Computed values

the MoNi<sub>2</sub>Si<sub>2</sub>(100) surface (P4/mbm) (film 10.1 angstroms in thickness) was studied in HISS, where its calculated band gap equals 0.00 eV.